Calculated properties

Within B3LYP-D4/C-PCM, SiH₂F-SiH₃ dissolved in water (dash indicates the target bond, before onset of attack) is found to have a Si–Si(leaving group) distance of 2.348 angstrom.

the intermediate in the aqueous oxidation of the Si-Si bond of SiF-Si under the dimer of a nine-atom cage cut from Si(100) and capped with H (a cluster model of silicon) by HO2⁻ (3 further explicit waters, etchant at 1 mol/L, multistep oxidation; at this point: adduct) was studied in B3LYP-D4/C-PCM, where its Si–Si(leaving group) distance equals 2.372 angstrom, its new Si–O bond length equals 1.759 angstrom and its bond angle between the newly attached and departing groups equals 130 degrees.

Within ωB97X-D3(BJ), the gas-phase reaction SiCl3(CH2CH2CH3) + Si(OH)3(Si(OH)3) → Si(OH)3(SiCl2(CH2CH2CH3)) + SiCl(OH)3 (second reactant: a molecular model of an oxygen vacancy, which is an Si-Si bond; surface modeled: silica) is found to have a Si-Si distance (new bond in the first product) of 2.32 Å, a Si-Si Mayer bond order (new bond in the first product) of 0.88, a net atomic charge on the first product's reaction-site Si from Hirshfeld population analysis of 0.27 e, a length of the newly formed Si–Cl bond in the second product of 2.06 angstrom, a BO_Mayer(Si–Cl) of the new bond in product 2 of 1.13 and a Hirshfeld partial charge q(Si) in the second product of 0.52 e.

gaseous Si(SiCl3)Cl2 (name: dichloro(trichlorosilyl)silicon) was studied in ωB97X-D3(BJ), where its d(Si–Si) equals 2.323 angstrom, its r(Si-Cl) (center to ligand) equals 2.045 angstrom, its Cl-Si-Cl angle (at the central atom) equals 110 degrees, its smallest Cl-Si-Si angle (at the central atom) equals 107 degrees and its largest Cl-Si-Si angle (at the central atom) equals 108 degrees.

the second intermediate in the aqueous cleavage of the Si-Si bond of SiF-Si under the dimer of a nine-atom cage cut from Si(100) and capped with H (a cluster model of silicon) by HF2⁻ (3 further explicit waters, etchant at 1 mol/L, associative path; at this point: with the bond broken and a new group on the center) was studied in B3LYP-D4/C-PCM, where its Si–Si(leaving group) distance equals 3.839 angstrom.

Within B3LYP-D4/C-PCM, the transition state in the aqueous cleavage of the Si-Si bond of SiH(SiH3)2-SiH3 (a cluster model of silicon) by water (helped by HF) (3 further explicit waters, etchant at 1 mol/L, direct path with no adduct; at this point: Si-O forms, Si-Si breaks and 5 H transfers) is found to have a Si–Si(leaving group) distance of 3.339 angstrom, an imaginary frequency magnitude of 425 1/cm, a length of the forming Si–O bond of 1.720 angstrom and an angle θ between the incipient bond and the bond to the leaving group (LG) of 179 degrees.

the intermediate in the aqueous cleavage of the Si-Si bond of Si(SiH3)3-SiH3 (a cluster model of silicon) by F⁻ (3 further explicit waters, etchant at 1 mol/L, direct path with no adduct; at this point: with the bond broken and a new group on the center) was studied in B3LYP-D4/C-PCM, where its Si–Si(leaving group) distance equals 3.584 angstrom, its new Si–F bond length equals 1.695 angstrom and its bond angle between the newly attached and departing groups equals 169 degrees.

the second transition state in the aqueous oxidation of the Si-Si bond of SiH(SiH3)2-SiH3 (a cluster model of silicon) by H2O2 with F⁻ (3 further explicit waters, etchant at 1 mol/L, its parts already together, multistep oxidation; at this point: Si-O forms, Si-Si breaks, O-O breaks and H transfer) was studied in B3LYP-D4/C-PCM, where its Si–Si(leaving group) distance equals 2.488 angstrom, its imaginary frequency magnitude equals 526 1/cm, its length of the forming Si–O bond equals 2.534 angstrom and its angle θ between the incipient bond and the bond to the leaving group (LG) equals 42 degrees.